Measurements on CuSbS2 (Pnma) find a formation enthalpy of -119 kJ/mol (298 K, EMF). According to AM05, chalcostibite CuSbS2 in Pnma (remark: doubtful: it includes the strain energy of another functional's geometry) has a formation energy of -0.22 eV per atom.